Crystal; Symmetry; Method; Result
C4H10CaN8O6; P-1; r²SCAN+rVV10; heat of formation -0.62 eV per atom
Ti2PtGe2; C2/m; r2SCAN; "R at λ = 450 nm 49 %; R at λ = 550 nm 51 %; R at λ = 633 nm 54 %; R at λ = 650 nm 55 %"
KCu(HSeO3)2Br; P2/c; r²SCAN+U; mean atomic volume 15.1 Å^3/atom
C3H10N9NaO5; Pc; r²SCAN+rVV10 shifted to the HSE06 gap; "RI at 589 nm (along b) 1.54; refractive index at 589 nm for light polarized at 15° to a 1.76; index of refraction at 589 nm for light polarized 17° from the c-axis 1.86"
RaAl(BO3)F2; P-62c; r2SCAN; "hole eff. mass (ab plane) 4.6 m0; c-axis hole mass mh,c 23 m0"
C34H26; P-1; r²SCAN+rVV10; "effective hole mass 14° away from the [110] direction 2.8 m0; effective hole mass 26° away from the [1−10] direction 5.5 m0; effective hole mass 11° away from the [01−1] direction 21 m0"
AgPaI6; C2/m; r²SCAN+rVV10; DOS-weighted average of E − E_VBM over occupied I 5p states -2.14 eV
EuCrGeO5; Pbam; r²SCAN+U; "average Bader volume per Eu atom 14.9 Å^3; average Bader volume per Cr atom 7.3 Å^3; average Bader volume per Ge atom 7.2 Å^3; average Bader volume per O atom 12.3 Å^3"